1. monoclinic P21/c ZrO2, on a (001) polar-phase template at +1% epitaxial strain, each phase in its own minimum-energy orientation: r²SCAN+rVV10 effective number of nearest neighbors of Zr 6.8, mean bond distance of Zr to its bonded neighbours 2.150 angstrom, effective number of nearest neighbors of O 3.4, mean bond distance of O to its bonded neighbours 2.150 angstrom